Simulation summary

Calculations on Ca_B at the (111) CTB in cubic boron monophosphide (F4̄3m, #216) (a rotation twin, charge -1, relative to its site in the bulk on the polar fault's lower-energy side) with PBEsol on rescaled r2SCAN geometries (VASP) (remark: not checked against measurements; uncertain by about 0.005 eV from the potential step across the fault) yield an E_site (hexagonal stacking, 1.0 Å from the fault midplane toward the anion face) of 0.008 eV and an E_seg (cubic stacking, 1.6 Å from the fault midplane toward the cation face) of -0.495 eV.
Calculations on Ca_B at the (111) CTB in cubic boron monoarsenide (F4̄3m, #216) (a rotation twin, charge -1, relative to its site in the bulk on the polar fault's lower-energy side) with HSE06 on r2SCAN geometries (VASP) (remark: not checked against measurements; a lower structure may be missing; uncertain by about 0.005 eV from the potential step across the fault) yield an E_site (hexagonal stacking, 1.1 Å from the fault midplane toward the anion face) of -0.089 eV and an E_seg (cubic stacking, 1.7 Å from the fault midplane toward the cation face) of -0.586 eV.
Calculations on substitutional Ge on the Sc sublattice at an anti-phase boundary on (111) in cubic scandium trialuminide (Pm3̄m, #221) (with a shift of 1/2[1-10], relative to its site in the bulk) with PBEsol on rescaled r2SCAN geometries (VASP) (remark: not checked against measurements; the reference site may not be converged) yield an E_seg (1.2 Å from the fault midplane, coordinated by 11 Al + 1 Sc) of -0.958 eV and an E_seg (3.5 Å from the fault midplane, coordinated by 12 Al) of -0.325 eV.
Calculations on H in an interstitial site at the intrinsic (111) stacking fault in cubic carbon (Fd3̄m, #227) (charge +1, relative to its lowest site in the bulk) with HSE06 on r2SCAN geometries (VASP) (remark: not checked against measurements; a relaxation didn't converge) yield an E_seg (1.0 Å from the fault midplane, coordinated by 2 C) of -0.187 eV.
With r2SCAN (VASP), we obtain for Li in an interstitial site at the intrinsic (111) stacking fault in cubic aluminium antimonide (F4̄3m, #216) (charge +1, relative to its lowest site in the bulk on the polar fault's lower-energy side) (remark: not checked against measurements; uncertain by about 0.005 eV from the potential step across the fault) a site energy at 1.7 Å from the fault center toward the cation face, next to 3 Al and 3 Sb of -0.012 eV, a defect site energy at a distance of 4.9 Å from the central plane of the fault in the anion-face direction (coordination: 4 Sb) of -0.007 eV, a site energy at 4.9 Å from the fault center toward the cation face, next to 4 Al of 0.044 eV, a defect site energy at a distance of 5.8 Å from the central plane of the fault in the anion-face direction (coordination: 4 Al, 6 Sb) of 0.056 eV and a site energy at 12.1 Å from the fault center toward the cation face, next to 4 Al of 0.057 eV.
Calculations on substitutional Mg on the Al site at the (111) intrinsic stacking fault in cubic aluminium nitride (F4̄3m, #216) (charge -1, relative to its site in the bulk on the polar fault's lower-energy side) with HSE06 on r2SCAN geometries (VASP) (remark: not checked against measurements; uncertain by about 0.02 eV from the potential step across the fault) yield an E_site at d = 0.3 Å from the fault center (cation-face side, hexagonal layer) of 0.257 eV, an E_site (hexagonal stacking, 2.2 Å from the fault midplane toward the anion face) of 0.055 eV and a relative defect energy ΔE at a cubic (k) site 4.7 Å from the fault mid-plane towards the anion-polar face of -0.022 eV.
With r2SCAN (VASP), we obtain for substitutional Mn on the In site at the (111) intrinsic stacking fault in cubic indium monoarsenide (F4̄3m, #216) (charge -1, relative to its site in the bulk on the polar fault's lower-energy side) (remark: not checked against measurements; uncertain by about 0.005 eV from the potential step across the fault) an E_site at d = 0.4 Å from the fault center (cation-face side, hexagonal layer) of 0.019 eV, an E_site (hexagonal stacking, 3.1 Å from the fault midplane toward the anion face) of -0.001 eV, an E_seg (cubic stacking, 4.0 Å from the fault midplane toward the cation face) of 0.032 eV and an E_seg (cubic stacking, 11.1 Å from the fault midplane toward the cation face) of 0.028 eV.